DFT results

According to RPBE, an individual molybdenum atom adsorbed on Ru(0001) with 1/4 ML of molybdenum embedded in the first atomic layer (remark: not checked against measurements; the added element's arrangement is assumed) has a hopping diffusion barrier in the easiest direction of 0.894 eV.
According to HSE06 at r2SCAN's lattice, a substitutional C impurity at the Si site neighboring a substitutional C impurity at the N site in β-trisilicon tetranitride (charge +2, C1 but nearly Cs symmetry, local vibrational mode: the 3rd highest of 3, shared by the defect's C and C, in a phonon gap) (remark: its lab check passed, but had no case like this; may lie within the host's longitudinal optical band) has a harmonic wavenumber of 784 cm-1.
At the HSE06-D3(BJ)//r2SCAN+rVV10 level, Mo(C6H6)2 adsorbed on a full inhibitor layer of acetylacetone (enol) (bound by Hacac + OH* → C5H7O2* + H2O; 3.6 per nm²), less one molecule per cell, on amorphous Al2O3 surface with an OH density of 7.2 nm⁻² (1.11 nm² of surface per supercell) (remark: not checked against measurements; a structure isn't fully relaxed; one patch of a glass that a learned potential made; the slab has a lower form) shows a molecular adsorption energy (negative if bound) of -0.58 eV.
At the r2SCAN meta-GGA level, In on Zr's site in HfZrO4 (space group Cmmm) shows a unpaired electrons (charge 0) of 1 and a unpaired electrons (charge -1) of 0.0.
At the transition-state theory on r2SCAN+rVV10 level, the reaction MoCl5 → MoCl4* + Cl* (with one of the surface's O pulled off it and onto the Mo) on amorphous TiO2 surface with an OH density of 4.1 nm⁻² (1.46 nm² supercell, gas pressure 10 Pa) (remark: this method missed its lab check on sticking probabilities; a higher saddle may lie on the way; one patch of a glass that a learned potential made; other bonds change too) shows a log10 of the reverse rate constant in s⁻¹ (250 °C) of 6.0.
According to RPBE//rev-vdW-DF2, the cyclo-CCH(O)CH2CH2CCHCHCH adsorption structure on Rh(111) (remark: the same calculation in rev-vdW-DF2 missed its lab check) has a formation energy (against H2O(g), CH4(g) and H2(g)) of 10.57 eV.
According to RPBE//rev-vdW-DF2, BN on Si-terminated TaSi2(10-12) (remark: the same calculation in rev-vdW-DF2 missed its lab check) has a formation energy (against BH3(g), NH3(g) and H2(g)) of -0.72 eV.
According to rev-vdW-DF2, the splitting of surface-bound MoO2(NH3)Br into surface-bound MoO2(NH3) and one bromine adatom on the (001) face of beta-Mo2N terminated by molybdenum and nitrogen (remark: the barrier may be too low, as DFT didn't follow the whole path) has a Mo-Br distance in the transition state (breaking bond) of 3.33 Å, a magnitude of the transition state's imaginary frequency (rigid slab) of 43 cm-1, a net Bader charge on the adsorbate in the transition state of -1.07 e and a zero-point correction to the forward barrier of -0.01 eV.
According to CCSD(T)//ωB97X-D3(BJ), e + RuHCl → Cl + RuH+ + 2e (dissociative ionization, gas phase) (remark: not checked against measurements; a ground state's spin is unsure) has a thermochemical threshold energy at 0 K of 11.69 eV.
At the DFT (PBEsol) level, the band of the rock of CH3 bonded to Si (the highest in wavenumber of 3 such; 3 modes per cell) at the reacting site after the step N-H* + SiMe3(NMe2) → N-SiMe3* + HNMe2 on NH2-functionalized (101) face of α-cristobalite SiO2 (4.9 groups/nm²) (computational cell 1.6 nm² in area) (remark: not checked against measurements; one of several forms of this termination; the product may have lower forms; rough, from few k-points) shows an infrared intensity (per cell, summed over both in-plane directions) of 410 km/mol.
At the DD-PBE0 on HSE06 geometries level, In on Si's site in diamond cubic Si (space group Fd-3m) (charge 0, spin 1/2, about Cs symmetry, nucleus: Si with 4 Si at 2.33 to 2.36 Å, 2.33 Å from the atom with the most spin) (remark: the cell is far too small for this state) shows a net spin on the atom (in its Voronoi cell) of 0.014 electrons.
At the TASK on r2SCAN geometries level, SiGe (F-43m) with C on 0.926% of the Ge sites (2.2×10²⁰ cm⁻³) (ordered alloy, periodic array of neutral dopants, at the undoped r2SCAN lattice, no spin-orbit coupling) (remark: not checked against measurements) shows a shift of the valence band edge on doping (aligned at the host's cores) of -0.007 eV, a spectral weight kept by the valence band edge of 98 %, a share of the valence band edge on C of 0.4 %, a shift of the conduction band edge on doping (aligned at the host's cores) of -0.012 eV, a spectral weight kept by the conduction band edge of 97 % and a share of the conduction band edge on C of 0.3 %.
At the rev-vdW-DF2 level, solid In(dmap)2Cl (hypothetical molecular crystal built by substitution into the Ga analogue's structure, P-1, 2 f.u. per primitive cell) (remark: this method missed its lab check on differences between like compounds; this functional's sublimation energies depend on the pseudopotentials) shows a static sublimation energy (no vibrations) of 113.9 kJ/mol, a sublimation enthalpy at 298 K (estimated as the static energy minus 2RT) of 108.9 kJ/mol, an energy to separate the crystal into unrelaxed molecules of 117.9 kJ/mol and an energy change of a free molecule on relaxing from its shape in the crystal of -4.0 kJ/mol.
According to r2SCAN + T-matrix and Boltzmann transport, a substitutional O impurity at the C site in 4H-carborundum (4H phase, 1×10²⁰ cm⁻³ defects on C h sites, charge state +2, without free-carrier scattering) (remark: this method missed its lab check on dopants that give free carriers; the defect's scattering is probably a little low) has a mean phonon-defect scattering rate (2 THz) of 0.18 ns⁻¹, a mean phonon-defect scattering rate (3 THz) of 1.2 ns⁻¹, a mean phonon-defect scattering rate (4 THz) of 6.7 ns⁻¹, a mean phonon-defect scattering rate (6 THz) of 220 ns⁻¹, a mean phonon-defect scattering rate (8 THz) of 45 ns⁻¹ and a mean phonon-defect scattering rate (12 THz) of 54 ns⁻¹.
According to vdW-DF2, HCl on the bare Ta-terminated θ-TaN(0001) surface (non-dissociative adsorption, θ = 1.12 nm⁻²) (remark: the surface is metastable, as it has a lower form; at best metastable, as a reacted form is lower in r2SCAN+rVV10) has a shortest bond from adsorbate Cl to surface Ta of 2.92 Å.
According to optB88-vdW//rev-vdW-DF2, Ru5Si3 (space group #55) has a harmonic enthalpy of formation at 298 K of -0.341 eV/atom.
At the PBEsol on r2SCAN geometries level, an Ta atom inserted into amorphous Ru50Ta50 (relaxed from the largest voids, site-averaged) (remark: the same calculation in r2SCAN missed its lab check; a learned potential made the glass; single hops understate the barrier to diffusion) shows a barrier of the easiest single hop of 1.29 eV.
According to scalar-relativistic CCSD(T), a free pair of neutral calcium and zirconium atoms (lowest potential curve found, separated-atom asymptote set to zero) (remark: not checked against measurements; less sure, as one determinant describes the pair poorly) has an interaction energy (2.2 Å apart) of 1.575 eV and an interaction energy (2.4 Å apart) of 1.084 eV.
According to ωB97M-V//ωB97X-D3(BJ), gaseous AlEt2Cl (name: chlorodiethylaluminium) has a vertical ionization energy of 9.44 eV and an adiabatic ionization energy of 8.79 eV.
According to HSE06 on r2SCAN geometries, a Zn atom (neighbours O at 1.93, 2.00 and 2.02 Å; H at 1.69 Å; nearest metal Zn at 3.06 Å; 1.69 Å from the defect) at an O vacancy holding one H (charge +1; as H on metal; the missing O was bonded to 3 In and 1 Zn; nearest metals Zn at 2.1 Å, In at 2.1 Å, In at 2.6 Å, In at 3.1 Å and In at 3.2 Å) in non-crystalline In-Zn oxide of metal composition In:Zn = 1:2 (remark: such values missed their lab check; a learned potential made the glass) has a quadrupole coupling C_Q of ⁶⁷Zn of 19.4 MHz and a field-gradient asymmetry η of 0.61.
According to ωB97M-V//ωB97X-D3(BJ), gaseous IrCp(C4H6) (name: (butadiene)(cyclopentadienyl)iridium) has a C 2p share of the orbital emptied by vertical ionization of 47 %, a Ir 5d share of the orbital emptied by vertical ionization of 44 %, a H 1s share of the orbital emptied by vertical ionization of 5 % and a root-mean-square radius of the orbital emptied by vertical ionization of 1.9 Å.
According to r2SCAN+rVV10, the reaction AsH3(g) → AsH2* + H* (dissociative adsorption) at neighbouring atoms of two dimers in one row (bare Ge and bare Ge) on clean Ge(001)-(2×1) (slab model with a 2.56 nm² lateral cell) has a zero-point correction to the activation barrier (from the adsorbed state) of -0.10 eV, a zero-point correction to the transition-state energy (relative to the separated reactants) of -0.04 eV, a zero-point correction to the adsorption energy before reaction of 0.06 eV and a zero-point correction to the reaction energy (from the separated reactants to the product) of 0.04 eV.
At the HSE06 on r2SCAN geometries level, a primary N recoil in aluminium nitride (space group #186) (hexagonal wurtzite lattice, struck atom bound to 4 aluminum atoms, cell of 192 atoms at 0 K, knocked away from one of them at roughly 3° to the bond line, 68° from heading straight for a bonded atom and 106° from the hexagonal axis, initial line of flight missing the nitrogen atom 4.1 Å ahead by 1.4 Å, a single recoil of 22.6 eV) (remark: not checked against measurements) shows an energy stored in the relaxed damage of 9.48 eV.
According to DFT (PBEsol), Pd on Co's site in fluorite-type CoSi2 (space group Fm-3m) (remark: not checked against measurements) has a relaxation volume of 8.1 Å³, a slope of the formation energy with tensile biaxial strain in the (001) plane of -77 meV/% and a slope of the formation energy with tensile strain under uniaxial stress along [100] of -24 meV/%.
At the r2SCAN+rVV10 level, the etch step *ZnF2 + *O + HF(g) + H2O(g) → *ZnF2-F + *O-H + H2O(g) (HF splitting its H-F bond over ZnF2 and O, with H2O as the proton's relay) on fluorinated wurtzite ZnO(0001), with 5.6 bridging F per nm² (periodic surface cell, 1.08 nm² in area) (remark: the polar slab has an unscreened field) shows a Zn-F distance at the transition state (a bond that the reaction forms) of 2.11 Å, a O-H distance at the transition state (a bond that the reaction forms, shorter of two) of 1.03 Å, a O-H distance at the transition state (a bond that the reaction forms, longer of two) of 1.31 Å, a F-H distance at the transition state (a bond that the reaction breaks) of 1.45 Å, a O-H distance at the transition state (a bond that the reaction breaks) of 1.17 Å and a lower bound on the transition state's imaginary frequency of 633 cm-1.
At the r2SCAN-D4//PBE0-D3(BJ) level, the gas-phase reaction Bi(OiPr)3 + H2O → Bi(OH)(OiPr)2 + iPrOH (remark: not checked against measurements; the saddle lies below the separated products; the barrier from the reactants' complex may be much higher) shows an activation enthalpy at 298 K (one step, from separated reactants) of 1.8 kJ/mol.
According to PBEsol ΔSCF on r2SCAN+rVV10 geometries, an I atom (bonded to 2 Ni and 2 Al of the surface) of reacted TiI4 (split into I3Ti (on Ni) and I (on Al and Ni)) on clean (110) surface of NiAl (surface coverage 1.08 nm⁻²) (remark: its lab check passed, but had no case like this; other products may be lower) has a core-level I 3d5/2 binding energy (from the Fermi level, calibrated to one measured line) of 619.96 eV.
At the PBE0-D3(BJ)//ωB97X-D3(BJ) level, the gas-phase ion-pair formation e⁻ + Nb(NtBu)(NEt2)2 → Nb(NEt2)2⁺ (rearranged) + NtBu⁻ + e⁻ (remark: not checked against measurements) shows a thermochemical threshold energy at 0 K of 10.41 eV.
According to r2SCAN meta-GGA, monoclinic P21/c Hf0.5Zr0.5O2 co-doped with Y (6.25%) and Ta (6.25%) on the cation sublattice (σ = 0, single SQS configuration, Hf14Zr14Y2Ta2O64) (remark: not checked against measurements) has a shortest edge of the pseudocubic cell of 5.143 Å, a middle edge of the pseudocubic cell of 5.209 Å and a longest edge of the pseudocubic cell of 5.321 Å.
According to RPBE + defect scattering theory, C substituting for W in an off-center position in wolfram (space group #229) (remark: spin-orbit coupling would change it) has a residual resistivity in the dilute limit of 12.0 μΩ cm per at.%.
According to r2SCAN ΔSCF, an O atom (neighbours In at 2.16 Å (which has 4 O), Zn at 2.16 Å (5 O), In at 2.17 Å (5 O), In at 2.37 Å (6 O); 2.69 Å from the defect) at an O vacancy holding one H (charge +1; as H on metal; the missing O was bonded to 3 In and 1 Zn; nearest metals Zn at 1.9 Å, In at 2.0 Å, In at 2.4 Å, In at 2.4 Å and Ga at 3.5 Å) in non-crystalline InGaZnO4 (remark: not checked against measurements; a learned potential made the glass; without the cell's charged background, about 0.2 eV higher per unit of positive charge) has a core-level O 1s binding-energy shift (relative to its element's mean in the defect-free film) of 0.17 eV.
At the r2SCAN+SOC + Boltzmann transport with a constant relaxation time level, Ag2SrSi2 (space group #139) (r2SCAN-optimized geometry) (remark: the same calculation in r2SCAN missed its lab check on Hall coefficients for a constant mean free path; a component's sign depends on the scattering that is assumed) shows an ordinary weak-field Hall coefficient at 295 K (negative if electron-like) (field along a) of -0.891 ×10⁻¹⁰ m³/C, an ordinary weak-field Hall coefficient at 295 K (negative if electron-like) (field along c) of -0.317 ×10⁻¹⁰ m³/C and an ordinary weak-field Hall coefficient at 295 K (negative if electron-like) (averaged over directions) of -0.700 ×10⁻¹⁰ m³/C.